DFT results

Compound & Case & Method & Remark & Result \\
\hline
Co(CH₃N(CH₃)CH₂CHN(CH₃)CH₃)Cl₂(ad) → CoCl₂(ad) + CH₃N(CH₃)CH₂CHN(CH₃)CH₃(ad) on CoSi₂(111) (Si-terminated) & - & optB88-vdW//rev-vdW-DF2 & the same calculation in rev-vdW-DF2 missed its lab check; a bond is so stretched that an adsorbate may be little more than its pieces & forward activation barrier from the adsorbed reactant 0.18 eV \\
dissociation of adsorbed C2 into 2 C adatoms on Al/Ru-terminated RuAl(110) & - & rev-vdW-DF2 & this method missed its lab check & forward activation barrier from the adsorbed reactant 1.11 eV \\
SiH(CH₃)₃(ads) → SiH(CH₃)₂(ads) + CH₃(ads) on Cl-covered Mo(110), initial Cl coverage 8.0 atoms nm⁻² & periodic surface cell of 1.12 square nanometres & RPBE//rev-vdW-DF2 & the barrier may be too high, as the path starts above the reactants' lowest state; the layer rearranges into a higher form than its reference, and a lower one may exist; the reactant is unbound in this method, so this means little & forward activation barrier from the adsorbed reactant 3.72 eV \\
reaction acac* → CH3C(CH)O* + CH3CO* on Al/Cu-terminated η2-CuAl(001) (axes b < c < a) & acac: acetylacetonate & r2SCAN+rVV10//rev-vdW-DF2 & the same calculation in rev-vdW-DF2 missed its lab check & forward activation barrier from the adsorbed reactant 0.67 eV \\
NH₂NH* fragmentation step giving NH₂* + NH* on an Ir(100) slab & - & r2SCAN+rVV10//rev-vdW-DF2 & the same calculation in rev-vdW-DF2 missed its lab check & forward activation barrier from the adsorbed reactant 0.44 eV \\
reaction Ru(Me-amd)2(CO)2* → Ru(Me-amd)(CO)2* + Me-amd* on Ru(0001) precovered with 1.3 Me-amd per nm² & 1.59 nm² cell, Me-amd: N,N'-dimethylacetamidinate & r2SCAN+rVV10//rev-vdW-DF2 & the same calculation in rev-vdW-DF2 missed its lab check on clean surfaces' barriers; the search may have missed a lower arrangement of the layer & forward activation barrier from the adsorbed reactant 0.41 eV; transition-state energy referenced to the vapour-phase reactant -4.56 eV \\
reaction Rh(acac)(cod)* → Rh(cyclo[CCH2CH2CHCHCH2CH2CH])(acac)* + H* on Rh(211) precovered with 5.6 Al per nm² & 1.78 nm² cell, acac: acetylacetonate, cod: 1,5-cyclooctadiene & r2SCAN+rVV10//rev-vdW-DF2 & the same calculation in rev-vdW-DF2 missed its lab check on clean surfaces' barriers; it may split as it lands; the slab's lower magnetic state isn't used & forward activation barrier from the adsorbed reactant 0.70 eV \\
reaction SiH3CH3* → CH3* + SiH3* on Ru/Si-terminated CsCl-type RuSi(110) precovered with 7.2 Cl per nm² & periodic surface cell of 0.97 square nanometres & r2SCAN+rVV10//rev-vdW-DF2 & the same calculation in rev-vdW-DF2 missed its lab check on clean surfaces' barriers; the layer rearranges into a higher form than its reference, and a lower one may exist; the barrier may be too high, as the path starts above the reactants' lowest state; the surface itself rearranges & forward activation barrier from the adsorbed reactant 1.61 eV \\
the reaction SiH2Cl2* → SiH2Cl* + Cl* on Si-terminated PtSi(011) (axes b < a < c) precovered with 17.7 Pt per nm² & 1.58 nm² cell & r2SCAN+rVV10//rev-vdW-DF2 & the same calculation in rev-vdW-DF2 missed its lab check on clean surfaces' barriers; an adsorbed state may be short-lived; it may split as it lands; the path may rise further; only an estimate, as no saddle converged; further bonds break past the saddle & forward activation barrier from the adsorbed reactant 0.15 eV \\
elementary step SiH₂I₂* → SiHI₂* + H* on the Si-terminated (101̄2) surface of NbSi₂ at a preadsorbed Si coverage of 13.7 nm⁻² & periodic surface cell of 1.53 square nanometres & rev-vdW-DF2 & this method missed its lab check on clean surfaces' barriers; the layer has a lower arrangement that the search missed & forward activation barrier from the adsorbed reactant 0.51 eV; Ea of the reverse step, with the products adsorbed apart as the reference 1.44 eV; transition-state energy referenced to the vapour-phase reactant -0.15 eV \\
reaction Hf(HN(CH3)2)(N(CH3)2)(NH2)* → Hf(N(CH3)2)(NH2)* + HN(CH3)2* on Hf/N-terminated HfN(100) & - & rev-vdW-DF2 & this method missed its lab check; the barrier may be too low, as DFT didn't follow the whole path & forward activation barrier from the adsorbed reactant 0.62 eV \\
surface reaction cyclo[C(CH₃)(SiH)CHCHCHCH]* → cyclo[C(CH₃)(Si)CHCHCHCH]* + H* over the Si-terminated (210) facet of HfSi (axes b < c < a) & - & RPBE//rev-vdW-DF2 & - & forward activation barrier from the adsorbed reactant 0.64 eV \\